DFT results

formula  space group  theory  remark  magnetic moment [μB/atom]
Fe₂NiSn₃  Cmmm  r²SCAN  -  0.00
CsTl₃Cd₆Te₈  P-3m1  r²SCAN+rVV10  -  0.00
Ca2Ga(CN2)2N  Pmn21  r²SCAN  -  0.00
NiFeHTeO₆  Pc  r²SCAN+U  -  0.30
LaCr₃Sn  P2₁/m  r²SCAN  -  0.01
Hf7Si  P-6m2  r²SCAN  -  0.00
CrV₂O₅  Cc  r²SCAN+U  -  0.75
V2ZnSn2  Pcc2  r²SCAN  -  0.00
K2Fe2O3  P21/c  r²SCAN+U  -  0.00
Nb2VO3  P4mm  r²SCAN  the magnetic order is undecided  0.07
NaWSi2  P21/m  r²SCAN  -  0.00
Ti2TaN2  P4/nmm  r²SCAN  -  0.00
TlAgHg₂Si₂O₂F₁₂  P1  HSEsol  -  0.00
PX-phase lead titanate  -  r²SCAN+rVV10  -  0.00
NiMo3Te3  P21/m  r²SCAN+rVV10  -  0.00
Ba₂Sr₂MnFeTa₂O₁₂  C2/m  r²SCAN  -  0.00